{"formula": "K2In2B2P4O16(OH)2", "sg": "P-1", "case": "(001) face, top layer O, then K, from the bulk band edges", "xc": "HSE06", "electron affinity [eV]": 1.99}
{"formula": "W", "sg": "Pm-3n", "case": "(110) surface, ending in half a plane of W over W", "xc": "r²SCAN", "tensile surface stress averaged over directions [N/m]": 3.9}
{"formula": "AgScCr2O8", "sg": "I-4m2", "case": "vacancy-mediated silver self-diffusion, ion charge: 1, path: the easiest", "xc": "r2SCAN on a learned potential's paths", "migration barrier [eV]": 1.59}
{"formula": "Mo1.5Nb1.5B2", "sg": "P4/mbm", "case": "random alloy", "xc": "r²SCAN", "formation energy [eV/atom]": -0.57}